DFT results

Formula & Symmetry & Functional & Electron effective mass m* [mₑ] \\
\hline
cubic perovskite caesium calcium chloride & Pm-3m & r2SCAN+rVV10 & 0.73 \\